First-principles data

SrMn$_3$P$_3$O$_{12}$ in No. 74 | r2SCAN+U | energy above hull: 0.0 meV/atom | density: 3.75 g/cm³